Computed values

Task: estimate the DFT-r2SCAN result for tetragonal TlSe$_2$ in I4/mcm.
Answer: bulk modulus 28 GPa

Task: estimate the DFT-HSE06 result for trigonal ThAcO$_2$N in P$\bar{3}$m1.
Answer: calculated least direct gap 3.23 eV